Calculated properties

- TiTaCAs in P-3m1: r²SCAN ε_1 at 633 nm 2.1, absorptive part ε_2 of the complex permittivity for 633 nm light 19